Computed values

Task: estimate the PET-MAD-S 1.6 (machine-learned potential) result for neutral antisite tin on the silicon sublattice (Sn_Si) (site 2 of 4) in monoclinic ordered Sn0.25Si0.25Ge0.5 in Cm, No. 8 (32-atom supercell, elemental reference states).
Answer: E_f 0.07 eV

Task: estimate the HSE06 result for a neutral vacancy on the germanium sublattice (V_Ge) (next to 3 Ge and 1 Si) in trigonal Ge3Si2C in P3m1, No. 156 (24-atom supercell, elemental reference states) (remark: doubtful: it includes the strain energy of another functional's geometry).
Answer: E_f 1.93 eV

Task: estimate the PET-MAD-S 1.6 (machine-learned potential) result for a neutral P-on-Cu antisite in MgCuPI in Pmm2 (32-atom cell, from the pure elements).
Answer: E_f -0.16 eV

Task: estimate the r2SCAN+rVV10 result for a neutral Se vacancy (site 5 of 5) in Mo4SSe5Te2 in P1 (24-atom cell, from the pure elements).
Answer: E_f 3.32 eV

Task: estimate the HSE06 result for a neutral zinc interstitial (Zn_i) in triclinic Zn3Ag9La in P-1, No. 2 (26-atom supercell, elemental reference states) (remark: doubtful: it includes the strain energy of another functional's geometry).
Answer: E_f 1.49 eV

Task: estimate the HSE06 result for a neutral Hf vacancy in HfTa3C4 in Cmmm (32-atom cell, from the pure elements) (remark: doubtful: it includes the strain energy of another functional's geometry).
Answer: E_f 5.58 eV

Task: estimate the PET-OMAD-S (machine-learned potential) result for neutral antisite tin on the selenium sublattice (Sn_Se) (site 7 of 8) in a sheet of SnTaZr2Se8 (36-atom supercell, elemental reference states).
Answer: E_f 1.26 eV

Q: What does AM05 give for neutral interstitial argon (Ar_i) in monoclinic SnBa5S6 in C2/m, No. 12 (36-atom supercell, elemental reference states) (remark: doubtful: it includes the strain energy of another functional's geometry)?
A: The E_f is 2.33 eV.

Q: What does MACE-MPA-0 (machine-learned potential) give for a neutral vacancy on the silicon sublattice (V_Si) (5-fold site) in tetragonal OsCeSi3 in I4mm, No. 107 (25-atom supercell, elemental reference states)?
A: The E_f is 2.26 eV.

Q: What does LDA give for a neutral tellurium interstitial (Te_i) in monoclinic Sn3TiS4Te4 in C2/m, No. 12 (36-atom supercell, elemental reference states) (remark: doubtful: it includes the strain energy of another functional's geometry)?
A: The E_f is 0.41 eV.

Q: What does PBEsol give for a neutral vacancy on the barium sublattice (V_Ba) in tetragonal Cu2BaO4 in I4_1/a, No. 88 (28-atom supercell, elemental reference states)?
A: The E_f is 8.77 eV.

Q: What does rev-vdW-DF2 give for a neutral vacancy on the tungsten sublattice (V_W) (site 2 of 2) in monoclinic MoW2TaSe8 in Cm, No. 8 (24-atom supercell, elemental reference states) (remark: doubtful: it includes the strain energy of another functional's geometry)?
A: The E_f is 3.18 eV.

Q: What does LDA give for a neutral vacancy on the zirconium sublattice (V_Zr) (site 2 of 2) in trigonal TiZr2Pb3O9 in P3m1, No. 156 (30-atom supercell, elemental reference states) (remark: doubtful: it includes the strain energy of another functional's geometry)?
A: The E_f is 15.63 eV.

Task: estimate the OFR2 result for a neutral vacancy on the selenium sublattice (V_Se) (site 1 of 2) in orthorhombic Zn8S4Se3Te in Pmm2, No. 25 (32-atom supercell, elemental reference states) (remark: doubtful: it includes the strain energy of another functional's geometry).
Answer: E_f 3.64 eV

Q: What does PET-MAD-S 1.6 (machine-learned potential) give for neutral antisite niobium on the titanium sublattice (Nb_Ti) in tetragonal Al9NbTi2 in I4/mmm, No. 139 (48-atom supercell, elemental reference states)?
A: The E_f is -0.11 eV.

Task: estimate the PET-MAD-S 1.6 (machine-learned potential) result for a neutral Pd vacancy (11-fold site) in YPd5Si in P4/mmm (28-atom cell, from the pure elements).
Answer: E_f 1.82 eV

Task: estimate the r2SCAN+SOC result for a neutral vacancy on the lanthanum sublattice (V_La) (10-fold site) in monoclinic Zn2Pd5La5 in C2/m, No. 12 (36-atom supercell, elemental reference states) (remark: doubtful: it includes the strain energy of another functional's geometry).
Answer: E_f 2.50 eV

Q: What does HSE06 give for a neutral vacancy on the indium sublattice (V_In) in cubic AlIn4CuO8 in F-43m, No. 216 (28-atom supercell, elemental reference states) (remark: doubtful: it includes the strain energy of another functional's geometry)?
A: The E_f is 2.96 eV.

Q: What does HSE06 give for a neutral vacancy on the calcium sublattice (V_Ca) (13-fold site) in triclinic In4Ca9N in P-1, No. 2 (28-atom supercell, elemental reference states) (remark: doubtful: it includes the strain energy of another functional's geometry)?
A: The E_f is 1.55 eV.

Task: estimate the PBEsol result for neutral antisite cobalt on the platinum sublattice (Co_Pt) in monoclinic PtCoGe2 in P2_1/m, No. 11 (32-atom supercell, elemental reference states).
Answer: E_f 0.76 eV

Q: What does LDA give for neutral antisite sulfur on the selenium sublattice (S_Se) (site 1 of 4) in trigonal ZrSSe in P3m1, No. 156 (36-atom supercell, elemental reference states) (remark: doubtful: it includes the strain energy of another functional's geometry)?
A: The E_f is -0.44 eV.

Task: estimate the PBEsol result for neutral antisite silicon on the germanium sublattice (Si_Ge) (site 3 of 4) in orthorhombic ordered Ge0.625Si0.375 in Amm2, No. 38 (48-atom cell, Ge-rich growth conditions).
Answer: E_f -0.04 eV

Task: estimate the MACE-MPA-0 (machine-learned potential) result for a neutral Zn vacancy (site 4 of 7) in HgZn7S4Te4 in P3m1 (48-atom cell, from the pure elements).
Answer: E_f 1.92 eV

Q: What does r2SCAN give for a neutral vacancy on the copper sublattice (V_Cu) in hexagonal CuYbSb in P6_3/mmc, No. 194 (24-atom supercell, elemental reference states) (remark: doubtful)?
A: The E_f is -0.27 eV.

Q: What does HSE06 give for neutral antisite phosphorus on the nitrogen sublattice (P_N) in rhombohedral Al2Ga2NP3 in R3m, No. 160 (32-atom supercell, elemental reference states) (remark: doubtful: it includes the strain energy of another functional's geometry)?
A: The E_f is -0.67 eV.

Task: estimate the SG4 result for a neutral Au-on-Pt antisite (site 1 of 2) in Pt4AuZn10 in C2/m (45-atom cell, from the pure elements) (remark: doubtful: it includes the strain energy of another functional's geometry).
Answer: E_f 0.48 eV

Q: What does PET-MAD-S 1.6 (machine-learned potential) give for a neutral Zr vacancy (5-fold site) in Zr2Ti5NiSi8 in Pm (32-atom cell, from the pure elements)?
A: The E_f is 3.48 eV.

Q: What does MS-PBEl give for a neutral vacancy on the titanium sublattice (V_Ti) in hexagonal Al2Ti in P6_3/mmc, No. 194 (36-atom cell, Ti-rich growth conditions) (remark: doubtful: it includes the strain energy of another functional's geometry)?
A: The E_f is 3.05 eV.

Task: estimate the SCAN result for neutral antisite arsenic on the antimony sublattice (As_Sb) (site 2 of 2) in monoclinic Ga7P4AsSb2 in Cm, No. 8 (28-atom supercell, elemental reference states) (remark: doubtful: it includes the strain energy of another functional's geometry).
Answer: E_f -0.60 eV

Q: What does HSE06 give for a neutral Pt vacancy (site 3 of 3) in Pt5Pd in P4/mmm (24-atom cell, Pt-rich) (remark: doubtful: it includes the strain energy of another functional's geometry)?
A: The E_f is 0.82 eV.

Task: estimate the PBEsol result for a neutral Ti vacancy (site 1 of 2) in Ti3Ir2NiInAl2 in Amm2 (27-atom cell, from the pure elements).
Answer: E_f 3.34 eV

Task: estimate the HSE06 result for neutral interstitial fluorine (F_i) in orthorhombic B4P3Sb in Amm2, No. 38 (64-atom supercell, elemental reference states) (remark: doubtful: it includes the strain energy of another functional's geometry).
Answer: E_f 1.00 eV